Calculated properties

GeScBiTe4 (I-4m2), uniaxially strained by +3% along [001], zero transverse strain
functional: PET-MAD-S 1.6 (machine-learned potential)
strain energy: 7.090 meV atom⁻¹
tension-positive uniaxial stress: 2.230 GPa

ScInAlN3 (P3m1), -2.25% (10-10) biaxial strain, out-of-plane dimension fixed
functional: DFT (LDA)
remark: doubtful
strain energy: 19.73 meV atom⁻¹

Al4PAs3 (Amm2), +3.6% shear strain between [001] and [010]
functional: r2SCAN+rVV10
strain energy: 5.375 meV atom⁻¹
σ_shear: 2.163 GPa

Cd2STe (R3m), uniaxially strained by +1% along [1-100]
functional: DFT-PBE
strain energy: 0.374 meV atom⁻¹
tension-positive uniaxial stress: 0.399 GPa

cotunnite-type BaCl2, biaxially strained by +1.5% in the (100) plane
functional: PET-OMat-S (machine-learned potential)
strain energy: 1.720 meV atom⁻¹
average in-plane normal stress (+ tensile, − compressive): 0.585 GPa

In2PAs (P-4m2), biaxially strained by +1% in the (100) plane
functional: GFN1-xTB (tight binding)
strain energy: 1.564 meV atom⁻¹
average in-plane normal stress (+ tensile, − compressive): 0.918 GPa

MoReS4, sheet, +1.2% biaxial strain in its plane
functional: MACE-MPA-0 (machine-learned potential)
strain energy: 5.397 meV atom⁻¹
average in-plane stress (tensile positive): 2.324 N/m

W3MoO12 (Cm), uniaxially strained by -1.2% along [100]
functional: DFT (r2SCAN)
strain energy: 1.128 meV atom⁻¹
tension-positive uniaxial stress: -2.068 GPa

Mg3Cd4SeTe6 (Cm), +2% (001) biaxial strain, out-of-plane dimension fixed
functional: PET-OMat-S (machine-learned potential)
strain energy: 6.548 meV atom⁻¹
average in-plane normal stress (+ tensile, − compressive): 1.456 GPa

TlI, two-dimensional crystal, both in-plane lattice constants changed by +1.5%
functional: r2SCAN+rVV10
strain energy: 2.384 meV atom⁻¹
average in-plane stress (tensile positive): 0.429 N/m

CdMgSTe (R3m), biaxially strained by +3% in the (10-10) plane
functional: DFT-PBE
strain energy: 10.36 meV atom⁻¹
average in-plane normal stress (+ tensile, − compressive): 1.923 GPa

Mg2SnSiN4 (I-4), biaxially strained by +1% in the (001) plane
functional: PET-OMAD-S+D3(BJ) (machine-learned potential)
strain energy: 0.736 meV atom⁻¹
average in-plane normal stress (+ tensile, − compressive): 1.059 GPa

SnGe2Si3N8 (Pm), -2% uniaxial strain along [001]
functional: PET-OMat-S (machine-learned potential)
strain energy: 3.367 meV atom⁻¹
tension-positive uniaxial stress: -4.272 GPa

TaNbV2O10 (P4), +3.38% shear, axes [100] and [001]
functional: DFT-PBEsol
strain energy: 1.875 meV atom⁻¹
σ_shear: 1.340 GPa

AuBr, two-dimensional crystal, in-plane uniaxial ε = +1.5%, ⊥ shortest lattice translation
functional: TPSS
strain energy: 0.175 meV atom⁻¹
2D uniaxial stress σ (positive in tension): 0.096 N/m

InAlO3 (R3c), uniaxially strained by +2% along [1-100]
functional: SevenNet-0 (machine-learned potential)
strain energy: 3.059 meV atom⁻¹
tension-positive uniaxial stress: 4.586 GPa

Zn5Se2Te3 (I-4m2), uniaxially strained by -3% along [001]
functional: Stillinger-Weber (force field)
strain energy: 4.378 meV atom⁻¹
tension-positive uniaxial stress: -1.740 GPa

TiW (Cmmm), +1.2% shear, axes [010] and [100]
functional: PET-MAD-S 1.6 (machine-learned potential)
strain energy: 0.554 meV atom⁻¹
σ_shear: 0.948 GPa

CdHgZn2Te4 (R3m), biaxially strained by +2.25% in the (0001) plane
functional: PET-OMAD-S (machine-learned potential)
strain energy: 7.391 meV atom⁻¹
average in-plane normal stress (+ tensile, − compressive): 1.657 GPa

Mo2S3Se (R3m), -3% (0001) biaxial strain, out-of-plane dimension fixed
functional: PBE+D3(BJ)
strain energy: 29.66 meV atom⁻¹
average in-plane normal stress (+ tensile, − compressive): -9.291 GPa

Ge3Si (P-3m1), uniaxially strained by +1.6% along [0001]
functional: Tersoff (force field)
strain energy: 2.734 meV atom⁻¹
tension-positive uniaxial stress: 2.484 GPa

Zr3Te2S (R32), +1.6% (0001) biaxial strain, out-of-plane dimension fixed
functional: BLYP
strain energy: 6.597 meV atom⁻¹
average in-plane normal stress (+ tensile, − compressive): 2.701 GPa

SiSn (P3m1), biaxially strained by -1% in the (11-20) plane
functional: GFN1-xTB (tight binding)
strain energy: 1.503 meV atom⁻¹
average in-plane normal stress (+ tensile, − compressive): -0.891 GPa

NiPtAg6Cu8 (Pm), biaxially strained by -1.2% in the (010) plane
functional: DFT-PBEsol
remark: doubtful
strain energy: 2.715 meV atom⁻¹

InGaPAs (Pmm2), uniaxially strained by +1.2% along [010]
functional: SevenNet-l3i5+D3(BJ) (machine-learned potential)
strain energy: 0.903 meV atom⁻¹
tension-positive uniaxial stress: 1.001 GPa

MgSiO3 (R32), +2.4% uniaxial strain along [1-100]
functional: rigid-ion Morse (force field)
strain energy: 3.541 meV atom⁻¹
tension-positive uniaxial stress: 5.034 GPa

LiBi8InTe14 (P2/m), uniaxially strained by -4.5% along [010], zero transverse strain
functional: GFN1-xTB (tight binding)
strain energy: 18.20 meV atom⁻¹
tension-positive uniaxial stress: -4.577 GPa

wurtzite SiGe (P63mc), uniaxially strained by -2.25% along [1-100]
functional: Tersoff (force field)
strain energy: 4.945 meV atom⁻¹
tension-positive uniaxial stress: -3.272 GPa

Co5Cu (P-6m2), biaxially strained by -1.5% in the (0001) plane
functional: SevenNet-0 (machine-learned potential)
strain energy: 6.207 meV atom⁻¹
average in-plane normal stress (+ tensile, − compressive): -5.936 GPa

CdZn2O3 (Cm), +1.5% shear, axes [100] and [010]
functional: DFT-PBEsol
strain energy: 0.246 meV atom⁻¹
σ_shear: 0.399 GPa

TiN (P63/mmc), uniaxially strained by +2% along [11-20]
functional: MEAM (force field)
strain energy: 7.618 meV atom⁻¹
tension-positive uniaxial stress: 12.28 GPa

GeSi3C3Sn (Cm), +2.25% (001) biaxial strain, out-of-plane dimension fixed
functional: DFT (r2SCAN)
remark: doubtful
strain energy: 15.10 meV atom⁻¹